DFT results

According to Boltzmann equation in r2SCAN+U, CuTaO3 (C2/m) (temperature: 300) has an isotropically averaged lattice contribution to the thermal conductivity at room temperature (DFT+U, r2SCAN functional) of 2.96 W/m-K, a lattice thermal conductivity along the least conductive direction at room temperature (BTE, r2SCAN+U) of 1.82 W/m-K, a κ_L,max/κ_L,min at room temperature from the r²SCAN+U phonon BTE of 2.55, a mean fractional phonon linewidth ⟨Γ/ω⟩ at room temperature from r²SCAN+U of 3.1 % and a κ_C/(κ_P + κ_C) at room temperature (r2SCAN+U phonon BTE) of 10.79 %.

According to r²SCAN, SrTaNbO4 (Pmc2_1) has a ρ of 7.52 g/cm^3, an E_hull (compound itself excluded from the hull) of 77 meV per atom and an atomisation energy per atom of 6.77 eV per atom.

At the r²SCAN level, AlSiPN4 (P2_1/m) shows a bulk modulus B of 225 GPa.

At the r2SCAN+rVV10 level, ZrSnSi2Se6 (R3) shows a net magnetization of 0.00 μB per atom.

According to Meep, on r2SCAN, ruthenium ditelluride (RuTe2) (Pa-3) (gap: own, wavelength: 365, period: 100, width: 30, height: 150) has an ER of the wire-grid polarizer (WGP) at 365 nm of 52.8 dB and a 365 nm transmittance as a wire-grid polarizer of 57 %.

According to HSE06, K3Na2AlGe2S8 (P1) has a calculated direct band gap of 3.76 eV.

According to r2SCAN+U, TlFeO2 (R3m) has a ρ of 8.95 g/cm^3 and an E_hull (compound itself excluded from the hull) of 158 meV per atom.

At the HSE06 level, In4AsP3 (P-43m) (temperature: 300) shows a lattice thermal conductivity along the most conductive direction at room temperature from the Boltzmann transport equation with HSE06 of 48.48 W/m-K, a HSE06-BTE average κ_lat at room temperature with no isotope scattering of 48.69 W/m-K, a Γ_4ph/Γ_total of heat-carrying modes (300 K, BTE, HSE06) of 25.8 %, a phonon mean free path at 50% cumulative lattice thermal conductivity at room temperature (BTE, HSE06) of 952.6 nm, a phonon thermal conductivity along a at room temperature from the BTE with HSE06 force constants of 48.48 W/m-K and a bb component of the lattice thermal conductivity tensor at room temperature (BTE with HSE06 force constants) of 48.48 W/m-K.